DFT results

GaB3Sb2P2 (No. 35) by HSE (remark: doubtful: it includes the strain energy of another functional's geometry) -> ΔE_mix vs. P-43m GaB3P4 and P-43m GaB3Sb4 112.9 meV/atom